DFT results

Within r²SCAN+rVV10, tetragonal In2CuAsTe2 (I-4m2) is found to have a lattice thermal conductivity along a at 300 K by the Boltzmann equation in r2SCAN of 9.80 W/(m K), a lattice thermal conductivity along b at 300 K by the Boltzmann equation in r2SCAN of 9.80 W/(m K), a lattice thermal conductivity along c at 300 K by the Boltzmann equation in r2SCAN of 6.61 W/(m K), a free path beyond which half of the heat is carried at 300 K by the Boltzmann equation in r2SCAN of 133.4 nm, a mean lattice thermal conductivity with one isotope of each element at 300 K by the Boltzmann equation in r2SCAN of 8.82 W/(m K) and a share of the heat-carrying phonons' scattering that is by four-phonon collisions at 300 K by the Boltzmann equation in r2SCAN of 17.8 %.
ZnInAsTe (R3m) was studied in HSE06+D3, where its formation energy equals -0.39 eV/atom.
tetragonal Ta2Se (P4/nmm) was studied in optB86b-vdW, where its formation energy equals -0.46 eV/atom.
triclinic CaAs2P (P-1) (temperature: 300) was studied in Boltzmann equation in r²SCAN+rVV10, where its mean width of the phonons, as a share of their frequency, at 300 K by the Boltzmann equation in r2SCAN equals 1.76 % and its share of the lattice thermal conductivity that is tunnelling between modes at 300 K by the Boltzmann equation in r2SCAN equals 3.14 %.
The (10-10) surface of NbSn (P63/mmc) was studied in r²SCAN, where its work function equals 4.33 eV.
Within r²SCAN, cubic AgCu4Hf (F-43m) is found to have a net magnetic moment of 0.00 μB/atom.
orthorhombic RuZr3 (Cmcm) was studied in r²SCAN, where its density equals 7.41 g/cm³, its energy above competing phases equals 78 meV/atom, its cohesive energy equals 6.12 eV/atom and its states at Fermi level equals 1.15 per eV per atom.
Within r²SCAN, MnPd4 (Cmmm) is found to have a net magnetic moment of 1.06 μB/atom.
Within G₀W₀@r²SCAN, WZnAl2 (I4/mmm) is found to have a lifetime of electrons at 2 eV by G0W0 of 18.03 fs, an inelastic mean free path of electrons at 2 eV by G0W0 of 7.5 nm, an inelastic mean free path of electrons at 5 eV by G0W0 of 2.0 nm, a lifetime of holes at 2 eV by G0W0 of 14.3 fs and an inelastic mean free path of holes at 2 eV by G0W0 of 5.4 nm.
Within r²SCAN, K4OsO5 (C2) is found to have a formation energy of -1.55 eV/atom.
Within r²SCAN+rVV10, orthorhombic CuZr2Si4 (Cmcm) is found to have a volume of 15.9 Å³/atom.
Within r²SCAN+rVV10, hexagonal Sn2Hf (P6/mmm) is found to have a volume of 22.8 Å³/atom.
The (001) surface of Sr3TaSb3O (Pnma) was studied in r²SCAN+rVV10, where its surface energy equals 0.40 J/m2.
orthorhombic ZnK2O2 (Ibam) was studied in HSE, where its theoretical band gap equals 3.71 eV.
Within HSE06, on the structure from r²SCAN+U, orthorhombic FeSbO4 (Cmmm) is found to have an electronic permittivity of 4.66.
Ni5B2 (C2/c) was studied in Meep, on r²SCAN, where its wire-grid extinction ratio at 365 nm equals 24.8 dB and its wire-grid transmittance at 365 nm equals 65 %.